Calculated properties

splitting of chemisorbed CH₃CH₂CH₂ into adsorbed CH₃CH₂CH and a hydrogen adatom on Si-terminated TaSi₂(101̄2) by optB88-vdW//rev-vdW-DF2 (remark: the same calculation in rev-vdW-DF2 missed its lab check) → activation barrier relative to the adsorbed reactant 0.78 eV
CH₃CH(CH₃)OH(ads) → CH₃C(CH₃)OH(ads) + H(ads) on Ir(111) at a F precoverage of 11.6 nm⁻², 1.03 nm² cell by rev-vdW-DF2 (remark: this method missed its lab check on clean surfaces' barriers; the barrier may be too low, as DFT didn't follow the whole path) → activation barrier relative to the adsorbed reactant 0.60 eV
reaction Mo((CH3)3CN)2(N(CH3)2)* → Mo((CH3)3CN)(N(CH3)2)* + (CH3)3CN* on Mo/N-terminated β-Mo2N(001) by optB88-vdW//rev-vdW-DF2 (remark: the same calculation in rev-vdW-DF2 missed its lab check; the program warned about an electronic state; the barrier may be too low, as DFT didn't follow the whole path) → activation barrier relative to the adsorbed reactant 1.05 eV
*CH₃CHCH₃ → *CH₃CHCH₂ + *H on C54-TiSi₂(111) (Si-terminated) by rev-vdW-DF2 (remark: this method missed its lab check) → activation barrier relative to the adsorbed reactant 1.34 eV
elementary step CH₃C(CH₂)NH₂* + * → CH₃C(CH₂)NH* + H* on Cu(111) by RPBE//rev-vdW-DF2 → activation barrier relative to the adsorbed reactant 1.36 eV, energy of the activated complex relative to the reactant in the gas phase 1.41 eV
elementary step Mo(CH₂CHCHCH₂)₃* + * → Mo(CH₂CHCHCH₂)₂(CH₂CHCCH₂)* + H* on Mo(110) by rev-vdW-DF2 (remark: this method missed its lab check) → activation barrier relative to the adsorbed reactant 0.49 eV, energy of the activated complex relative to the reactant in the gas phase -5.72 eV
the reaction cyclo[CCCH(O)CHCHCH]* → CCHCHCHCH(C)O* on Ru(10-11) by optB88-vdW//rev-vdW-DF2 (remark: the same calculation in rev-vdW-DF2 missed its lab check) → activation barrier relative to the adsorbed reactant 1.01 eV
AlH(CH₃)₂Br* dissociation into AlH(CH₃)Br* and CH₃* on the Al/Sc-terminated Al₃Sc(111) surface by rev-vdW-DF2 (remark: this method missed its lab check; only an estimate, as no saddle converged; further bonds break past the saddle) → activation barrier relative to the adsorbed reactant 0.96 eV
the reaction CNH* → CN* + H* on Si-terminated tetragonal MoSi2(112) by optB88-vdW//rev-vdW-DF2 (remark: the same calculation in rev-vdW-DF2 missed its lab check) → activation barrier relative to the adsorbed reactant 1.13 eV
elementary step CH₂C* + * → CHC* + H* on Pt(111) by r2SCAN+rVV10//rev-vdW-DF2 (remark: the same calculation in rev-vdW-DF2 missed its lab check) → activation barrier relative to the adsorbed reactant 1.52 eV
reaction Ti(CH3CH(CH2)CH3)CpCl2* → TiCpCl2* + CH3CH(CH2)CH3* on Al-terminated Al3Ti(110) by optB88-vdW//rev-vdW-DF2 (remark: the same calculation in rev-vdW-DF2 missed its lab check; the saddle is mainly another motion than the bond's breaking) → activation barrier relative to the adsorbed reactant 0.71 eV
the reaction cyclo[CH2CH2CH2CH2CH2CH2]* → cyclo[CH2CH2CH2CH2CH2CH]* + H* on Rh(211) by rev-vdW-DF2 (remark: this method missed its lab check) → activation barrier relative to the adsorbed reactant 0.44 eV, energy of the activated complex relative to the reactant in the gas phase -0.35 eV
dissociation of adsorbed CpH into adsorbed Cp and H on Al/Ni-terminated NiAl(110) by rev-vdW-DF2 (remark: this method missed its lab check) → activation barrier relative to the adsorbed reactant 0.66 eV, energy of the activated complex relative to the reactant in the gas phase -0.01 eV
the reaction C2H4* → CH2CH* + H* on Si-terminated CoSi2(111) by r2SCAN+rVV10//rev-vdW-DF2 (remark: the same calculation in rev-vdW-DF2 missed its lab check) → activation barrier relative to the adsorbed reactant 0.92 eV, energy of the activated complex relative to the reactant in the gas phase -0.17 eV
NH₃(ads) → NH₂(ads) + H(ads) on ε-TaN(101̄1) (N termination) by rev-vdW-DF2 (remark: this method missed its lab check) → activation barrier relative to the adsorbed reactant 0.82 eV, energy of the activated complex relative to the reactant in the gas phase -0.87 eV
the reaction cyclo[CH2CH2CHCHCH]* → CpH* + H* on Al-terminated RuAl(100) by RPBE//rev-vdW-DF2 → activation barrier relative to the adsorbed reactant 1.30 eV
decomposition Al(CH₃)₂ClI* → Al(CH₃)₂I* + Cl* over Al-terminated γ-TiAl(110) by RPBE//rev-vdW-DF2 (remark: a lower path, on which other bonds change too, may exist; a reactant or product has no intact minimum; further bonds break past the saddle) → activation barrier relative to the adsorbed reactant 0.90 eV
reaction Al(C2H5)(Cp)* → Al(Cp)* + C2H5* on Al-terminated θ-CuAl2(001) by r2SCAN+rVV10//rev-vdW-DF2 (remark: the same calculation in rev-vdW-DF2 missed its lab check; a bond is so stretched that an adsorbate may be little more than its pieces; the path may not begin at the reactant's pose) → activation barrier relative to the adsorbed reactant 0.30 eV
surface reaction SiH₂Cl_ads → SiH₂_ads + Cl_ads on NiSi(010) terminated by both Ni and Si atoms (axis convention b < a < c) by r2SCAN+rVV10//rev-vdW-DF2 (remark: the same calculation in rev-vdW-DF2 missed its lab check) → activation barrier relative to the adsorbed reactant 0.01 eV
bond-breaking step that turns adsorbed Al(CH₃)₃F into adsorbed Al(CH₃)₃ plus fluorine adatom on Al/Rh-terminated RhAl(110) by RPBE//rev-vdW-DF2 (remark: only an estimate, as no saddle converged) → activation barrier relative to the adsorbed reactant 0.26 eV
the reaction cyclo[CH(SiH3)CHCHCHCH]* → (Cp)* + SiH3* on Co/Si-terminated CoSi(100) by r2SCAN+rVV10//rev-vdW-DF2 (remark: the same calculation in rev-vdW-DF2 missed its lab check; it probably has a faster way to split; the slab's lower magnetic state isn't used) → activation barrier relative to the adsorbed reactant 0.73 eV, energy of the activated complex relative to the reactant in the gas phase -1.68 eV
elementary step CH₂NH₂* + * → CH₂NH* + H* on Co(0001) by RPBE//rev-vdW-DF2 → activation barrier relative to the adsorbed reactant 1.07 eV
Al(N(CH₃)₂)Cl* decomposition to Al(N(CH₃)₂)* + Cl* on the aluminum-terminated (110) surface of Al₃Ta by optB88-vdW//rev-vdW-DF2 (remark: the same calculation in rev-vdW-DF2 missed its lab check; the top lies below the separated reactants or products) → activation barrier relative to the adsorbed reactant 0.71 eV
reaction Ti(N(CH3)2)N* → Ti(N(CH3)2)* + N* on N/Ti-terminated TiN(100) by optB88-vdW//rev-vdW-DF2 (remark: the same calculation in rev-vdW-DF2 missed its lab check) → activation barrier relative to the adsorbed reactant 3.30 eV
splitting of chemisorbed PH₂ into adsorbed PH and a hydrogen adatom on Si-terminated Mo₃Si(110) by rev-vdW-DF2 (remark: this method missed its lab check) → activation barrier relative to the adsorbed reactant 0.25 eV
reaction cyclo[C(CH₂CH₃)(SiH₂)CHCHCHCH]* → cyclo[C(CH₂CH₃)(SiH)CHCHCHCH]* + H* on Si-terminated NiSi₂(111) by optB88-vdW//rev-vdW-DF2 (remark: the same calculation in rev-vdW-DF2 missed its lab check) → activation barrier relative to the adsorbed reactant 0.51 eV
reaction Zr(N(CH3)2)(Cp)* → Zr(Cp)* + N(CH3)2* on Si-terminated ZrSi2(021) (axes c < a < b) by optB88-vdW//rev-vdW-DF2 (remark: the same calculation in rev-vdW-DF2 missed its lab check) → activation barrier relative to the adsorbed reactant 0.27 eV
SiI₃(a) → SiI₂(a) + I(a) on the Si-terminated (112) face of the tetragonal polymorph of WSi₂ by rev-vdW-DF2 (remark: this method missed its lab check) → activation barrier relative to the adsorbed reactant 0.29 eV
splitting of chemisorbed SiH₃Br into adsorbed SiH₃ and a bromine adatom on Si-terminated NbSi₂(101̄2) by optB88-vdW//rev-vdW-DF2 (remark: the same calculation in rev-vdW-DF2 missed its lab check; it probably has a faster way to split) → activation barrier relative to the adsorbed reactant 0.14 eV, energy of the activated complex relative to the reactant in the gas phase -0.71 eV
breakdown of (CH₃)₂NNH₂ already adsorbed on tungsten (110) into N(CH₃)₂* and NH₂* by RPBE//rev-vdW-DF2 → activation barrier relative to the adsorbed reactant 0.30 eV, energy of the activated complex relative to the reactant in the gas phase -0.42 eV
the reaction AlH2(acac)* → AlH(acac)* + H* on Al/Ir-terminated IrAl(110), acac: acetylacetonate by RPBE//rev-vdW-DF2 (remark: a bond is so stretched that an adsorbate may be little more than its pieces) → activation barrier relative to the adsorbed reactant 0.18 eV
the reaction CH3N(C)CH2CH2N(CH2)CH3* → CH3N(C)CH2CH2N(CH)CH3* + H* on Al/Co-terminated CoAl(110) by r2SCAN+rVV10//rev-vdW-DF2 (remark: the same calculation in rev-vdW-DF2 missed its lab check; the slab's lower magnetic state isn't used) → activation barrier relative to the adsorbed reactant 0.24 eV